DFT results

* Si$_{4}$O$_{5}$N$_{2}$/Si(001) stack, added Cl atom (bonded to 1 Si at 2.04 Å; 2.9 Å into the amorphous Si4O5N2 from the interface) at a Si dangling bond (backed by two N and one O) with added Cl (charge 0; 2.3 Å into the amorphous Si4O5N2 from the interface) in a stack: DFT-HSE06 (remark: one small model of the interface) intrinsic-atomic-orbital (IAO) charge of Cl (ground state) -0.27 e